Simulation summary

According to r²SCAN, MnGeO [P1] has a per-atom electron population of the occupied Mn(3d) states of 5.3, an occupied Mn 3d band centre relative to E_F of -3.10 eV, a per-atom electron population of the occupied Ge(4s) states of 1.6, an occupied Ge 4s band centre relative to E_F of -7.84 eV, a per-atom electron population of the occupied Ge(4p) states of 2.4 and an occupied Ge 4p band centre relative to E_F of -3.59 eV.